compound	space group	functional	remark	result
BaGeS₂	No. 26	r2SCAN+rVV10	-	⟨q_Bader⟩(Ba) 1.45 e; ⟨q_Bader⟩(Ge) 0.74 e; ⟨q_Bader⟩(S) -1.09 e
In₅Rh₆Ca	No. 65	DFT (r2SCAN)	metallic, and in good metals electrons carry most of the heat	bulk modulus divided by modulus of rigidity 2.18; v_l 4.89 km/s; transverse acoustic velocity 2.61 km/s; average sound speed v_avg 2.91 km/s; Θ_D 338 K; κ_ph,min 0.86 W/m-K
AuPtMg₃	No. 69	DFT (r2SCAN)	-	product of resistivity and electron mean free path along the least favourable axis 14.2 ×10⁻¹⁶ Ω m²
Cu₂PbK₂Br₆	No. 12	r2SCAN+rVV10	-	occupation n_3p per K atom 6.0; centroid of the occupied K 3p PDOS (E_VBM = 0) -13.65 eV; occupation n_6s per Pb atom 2.0; centroid of the occupied Pb 6s PDOS (E_VBM = 0) -7.56 eV; occupation n_6p per Pb atom 1.4; occupation n_3d per Cu atom 9.8
NiMgBaF₇	No. 14	r2SCAN+U	-	Mg NQCC (absolute value) 3.67 MHz; max. NQR freq. (Mg) 1.02 MHz; electric field gradient V_zz at Ni 13.8 ×10²¹ V/m²; η_Q(Ni) 0.29; Ni NQCC (absolute value) 54.2 MHz; max. NQR freq. (Ni) 27.5 MHz
MgIn4Bi	Cmcm	DFT (r2SCAN)	-	imaginary part of the interband dielectric function at 0.5 eV 220; imaginary part of the interband dielectric function at 0.75 eV 130; imaginary part of the interband dielectric function at 1 eV 77; imaginary part of the interband dielectric function at 1.25 eV 51; imaginary part of the interband dielectric function at 1.5 eV 36; imaginary part of the interband dielectric function at 2 eV 22
Mn3Au5	P4/mmm	DFT (r2SCAN)	-	density of states at the Fermi level 0.33 per eV per atom
Tl₈RhLa₂	No. 123	DFT (r2SCAN)	-	imaginary part of the interband dielectric function at 3 eV 10; imaginary part of the interband dielectric function at 5 eV 5.6
Al₂Sr₃N₄	No. 15	DFT (r2SCAN)	-	effective electron mass at 8° to the c direction 0.98 m₀; electron effective mass m_e* along the b direction 1.3 m₀; electron effective mass at 8° from the normal to the bc plane 1.4 m₀
YbIG (Fe₅Yb₃O₁₂)	-	r2SCAN+U	-	enthalpy of formation -2.41 eV atom⁻¹
Ga₅CoGd	No. 123	DFT (r2SCAN)	-	electric field gradient V_zz at Gd -0.64 ×10²¹ V/m²; η_Q(Gd) 0.54; Gd NQCC (absolute value) 19.6 MHz; max. NQR freq. (Gd) 10.3 MHz
NbIr2Cu	I4/mmm	DFT (r2SCAN)	-	calculated band gap including spin-orbit coupling 0.00 eV